Crystal & System & Theory & Remark & Isotropic HFCC of ²⁹Si [MHz] & Axial component b of the ²⁹Si hyperfine tensor (A∥ = a + 2b) [MHz] \\
\hline
4H-CSi & Ir_Si center, 4H polytype, charge -2, spin 3/2, on the hexagonal site of Si, about C3v symmetry, nucleus: Si with 4 C at 1.83 to 1.90 Å, 3.09 Å from the atom with the most spin, mean of 3 alike & r2SCAN on HSE06 geometries & the isotropic part lacks core polarization & -9.52 & -0.38 \\